Computed values

Crystal	Symmetry	Functional	net magnetic moment μ [μB per atom]
YCu	Cmcm	r²SCAN	0.00